crystal	space group	method	net moment [μB/atom]
rhombohedral In2SCl3	R-3m, No. 166	r2SCAN+rVV10	0.00